First-principles data

tetragonal Al2CuNi [P4/mmm, No. 123] / PBE / density of electronic states g(E) within roughly 0.2 eV on either side of the Fermi level: 0.235 states/eV per atom / average vF: 8.853 10⁵ m/s